Computed values

Er3RuC4 (Immm) by r2SCAN meta-GGA => a* − b* 8.1
Y₃MnCo₈ (#166) by r2SCAN meta-GGA => a* − b* -0.4
Ni₃GeS (#62), wavelength: 633, thickness: 10 by r2SCAN+rVV10 => a* − b* -4.9